First-principles data

Ni2GeO4 (Fd-3m); DFT (LDA); net magnetic moment 0.57 μB/atom
GeSb2S4, isolated sheet, +2.4% uniaxial strain in its plane, at right angles to a shortest lattice vector; rev-vdW-DF2; mean distance to the nearest neighbour 2.652 Å; height between the outermost atoms 9.961 Å; shortest distance from S to its first shell of neighbours 2.502 Å; longest distance from S to its first shell of neighbours 2.899 Å; transverse strain in the plane -0.662 %
MgZnGe2O6 (R3, No. 146); DFT (LDA); mean electron effective mass 0.27 m_e
ordered Ge0.75Si0.25O2 (P2/m, No. 10); DFT (r2SCAN); hole mass (harmonic mean over directions) 1.293 m_e